Computed values

CsNaZrF6 (cesium sodium zirconium fluoride) (space group Cmc2_1) / DFT (r2SCAN) / E_hull (compound itself excluded from the hull) 17 meV atom⁻¹
Ba3SrCuO5 (barium strontium copper oxide) (space group Pmmn) / DFT (r2SCAN) / E_hull (compound itself excluded from the hull) 22 meV atom⁻¹
AcBaHfO6Sc (space group P1) / DFT (r2SCAN) / E_hull (compound itself excluded from the hull) 18 meV atom⁻¹
BaBiIO2 (space group C2/m) / r2SCAN+rVV10 / E_hull (compound itself excluded from the hull) 23 meV atom⁻¹
LiCuTe (lithium copper telluride) (space group P6_3mc) / r2SCAN+rVV10 / E_hull (compound itself excluded from the hull) 34 meV atom⁻¹
Ti2TaC2 (titanium tantalum carbide) (space group C2/m) / DFT (r2SCAN) / E_hull (compound itself excluded from the hull) 7 meV atom⁻¹ / total density of states (TDOS) at EF 0.29 per eV per atom
FeTlAs (iron thallium arsenide) (space group P4/mmm) / DFT (r2SCAN) / E_hull (compound itself excluded from the hull) 42 meV atom⁻¹ / total density of states (TDOS) at EF 0.36 per eV per atom
LiOs2P2 (space group I4/mmm) / DFT (r2SCAN) / E_hull (compound itself excluded from the hull) 50 meV atom⁻¹ / total density of states (TDOS) at EF 0.55 per eV per atom
LiScTi2O6 (lithium scandium titanium oxide) (space group Pmc2_1) / DFT (r2SCAN) / E_hull (compound itself excluded from the hull) -7 meV atom⁻¹
Rb3(OH)3·2H2O (space group Pm) / r2SCAN+rVV10 / E_hull (compound itself excluded from the hull) 12 meV atom⁻¹
Cl2Cs2I2Sn (space group Fmm2) / r2SCAN+rVV10 / E_hull (compound itself excluded from the hull) -8 meV atom⁻¹
V2O2(OH)3 (space group Cm) / DFT (r2SCAN) / E_hull (compound itself excluded from the hull) 3 meV atom⁻¹
BMnO3 (space group R-3) / r2SCAN+U / E_hull (compound itself excluded from the hull) 14 meV atom⁻¹
BF4Na (space group I-4) / DFT (r2SCAN) / E_hull (compound itself excluded from the hull) 47 meV atom⁻¹
Zr3Os3Ge2B (space group P-62m) / DFT (r2SCAN) / E_hull (compound itself excluded from the hull) -8 meV atom⁻¹
Na-Ca-Al compound NaCaAl4 (space group F-43m) / DFT (r2SCAN) / E_hull (compound itself excluded from the hull) 21 meV atom⁻¹
KNi2P2 (potassium nickel phosphide) (space group Cmcm) / r2SCAN+rVV10 / E_hull (compound itself excluded from the hull) -39 meV atom⁻¹ / total density of states (TDOS) at EF 0.27 per eV per atom
CF2Th2 (space group R-3m) / r2SCAN+rVV10 / E_hull (compound itself excluded from the hull) 31 meV atom⁻¹ / total density of states (TDOS) at EF 0.31 per eV per atom
La2CoMnO6 (lanthanum cobalt manganese oxide) (space group P2_1/c) / r2SCAN+U / E_hull (compound itself excluded from the hull) 6 meV atom⁻¹
NaCuNiF6 (sodium copper nickel fluoride) (space group Pc) / r2SCAN+U / E_hull (compound itself excluded from the hull) 12 meV atom⁻¹
La2Os2Ir3B4 (space group Fmmm) / DFT-PBE / E_hull (compound itself excluded from the hull) 20 meV atom⁻¹
LiNiIrO4 (lithium nickel iridium oxide) (space group Imma) / r2SCAN+U / E_hull (compound itself excluded from the hull) 24 meV atom⁻¹
Na2CdCl4 (sodium cadmium chloride) (space group Imma) / DFT (r2SCAN) / E_hull (compound itself excluded from the hull) 22 meV atom⁻¹
MnRhIr2Si2 (space group P21/m) / DFT (r2SCAN) / E_hull (compound itself excluded from the hull) 3 meV atom⁻¹
Al2Cl4Li2SSe (space group C2) / r2SCAN+rVV10 / E_hull (compound itself excluded from the hull) 12 meV atom⁻¹
Rb-Na-Cd-Bi compound Rb2Na2CdBi2 (space group R-3m) / DFT-PBE / E_hull (compound itself excluded from the hull) 59 meV atom⁻¹ / total density of states (TDOS) at EF 0.017 per eV per atom
K2Mn2CrS4 (potassium manganese chromium sulfide) (space group Ibam) / r2SCAN+rVV10 / E_hull (compound itself excluded from the hull) 49 meV atom⁻¹
O8Rh2SbTa (space group Imm2) / DFT (r2SCAN) / E_hull (compound itself excluded from the hull) 53 meV atom⁻¹
BaCdSi (barium cadmium silicide) (space group P-6m2) / DFT (r2SCAN) / E_hull (compound itself excluded from the hull) 21 meV atom⁻¹ / total density of states (TDOS) at EF 0.27 per eV per atom
K3TaTe4 (potassium tantalum telluride) (space group Cmc2_1) / DFT-PBE / E_hull (compound itself excluded from the hull) -52 meV atom⁻¹
spinel Co2O4Ti (space group Fd-3m) / r2SCAN+U / E_hull (compound itself excluded from the hull) 34 meV atom⁻¹
ZnAl3TiN5 (zinc aluminum titanium nitride) (space group P3m1) / hybrid DFT (HSE06) / E_hull (compound itself excluded from the hull) 37 meV atom⁻¹